First-principles data

DFT (PBE) run on In2Sc2YN5 [#71] (remark: doubtful) finished: static εr = 61.3
DFT (PBEsol) run on Zn2SSe [#156], -2.25% uniaxial deformation along [0001] finished: static εr = 9.4
DFT (PBEsol) run on In2AlP2As [Cm], -2% uniaxial strain along [010] (remark: doubtful) finished: static εr = 13.7
r2SCAN+D3(BJ) run on InScN2 [#31], +0.8% uniaxial deformation along [001] finished: static εr = 11.6
DFT (PBEsol) run on anatase titanium dioxide [#141] finished: static εr = 48.6; vs experiment: static permittivity 31 (anatase, 298 K, at 1 MHz)
DFT (PBEsol) run on Al4InN5 [#160] finished: static εr = 9.5
DFT (PBEsol) run on Al3PAs2 [I-4m2] finished: static εr = 11.2
DFT (LDA) run on half-Heusler PtTiGe finished: static εr = 23.7
DFT (PBEsol) run on half-Heusler titanium cobalt antimonide [#216] finished: static εr = 30.6
DFT (PBEsol) run on spinel CdGa2O4 [Fd-3m] finished: static εr = 11.6
DFT (r2SCAN) run on Sn3Si2GeS12 [#3], under an applied pressure of 2.5 GPa finished: static εr = 10.3
DFT (PBEsol) run on ZnMgO2 [#166], +1% uniaxial deformation along [11-20] finished: static εr = 16.8
DFT (r2SCAN) run on InAlN2 [#8], +1.5% (001) biaxial strain finished: static εr = 10.5
DFT (PBEsol) run on Ge2N2O [#44] finished: static εr = 7.9
DFT (r2SCAN) run on mercuric fluoride (HgF2) [#225] finished: static εr = 10.7
DFT (PBE) run on Bi2ScLiO7 [#5] (remark: doubtful) finished: static εr = 20.9